- Ti6C3N2H(131) slab (space group C2/m, #12): RPBE (remark: on (131), next to C and Ti) barrier to splitting gaseous H2 in RPBE 0.45 eV, transition-state energy for splitting H2 in RPBE 0.45 eV, energy of H2's fragments side by side in RPBE 0.25 eV
- PrSbO4 (space group P21/c, #14): the study of doping limits (r2SCAN, against HSE06's band edges) n-type doping limit below the conduction-band bottom -0.31 eV
- Li2CaGd3Ru2O12 (space group P1, #1), element: Ru: r2SCAN, calibrated isomer shift of ⁹⁹Ru 0.20 mm/s
- Fe4Pd (space group Fmmm, #69): r2SCAN meta-GGA bulk modulus 175 GPa